DFT results

| compound | space group | system | method | remark | surface formation energy [J m-2] | experiment |
|---|---|---|---|---|---|---|
| ordered Hf0.5Ti0.5Si2 | F222 | (110) facet, 8.4 Å film | DFT (PBE) | doubtful: it includes the strain energy of another functional's geometry | 2.1 | - |
| alpha-CdO4S | Pmn2_1 | (100) facet, 13.0 Å film | DFT (PBEsol) | - | 0.4 | - |
| AlMoTi2 | Fm-3m | (110) facet, 8.9 Å film | DFT (PBE) | doubtful: it includes the strain energy of another functional's geometry | 2.0 | - |
| ClCs | Pm-3m | (110) facet, 14.0 Å film | DFT-LDA | - | 0.2 | - |
| Br2CuO2Sr2 | I4/mmm | (100) facet, 6.0 Å film | DFT (PBE) | - | 1.0 | - |
| FePt | R-3m | (11-20) facet, 6.7 Å film | DFT (PBEsol) | - | 2.3 | - |
| AgAu2Sn | Cmcm | (001) facet, 12.3 Å film | r2SCAN meta-GGA | doubtful: it includes the strain energy of another functional's geometry | 0.5 | - |
| SiO2 | Cc | (010) surface, 4.3 Å film | MACE-MPA-0 (machine-learned potential) | - | 0.6 | SiO2 (amorphous): mean surface energy 0.259 J/m² (296 K, surface in air, HF solution calorimetry) |
| BrKO3 | R3m | (11-20) facet, 17.8 Å film | DFT-LDA | doubtful: it includes the strain energy of another functional's geometry | 0.3 | - |
| ordered In0.5Ga0.25Al0.25As | Cm | (010) facet, 6.3 Å film | DFT (PBE) | - | 0.6 | - |
| AgAl | I41/amd | (001) surface, 10.5 Å film | DFT (PBE) | - | 0.9 | - |
| ordered W0.5Mo0.5Si2 | Cmmm | (010) facet, 3.9 Å film | RPBE | doubtful: it includes the strain energy of another functional's geometry | 2.2 | - |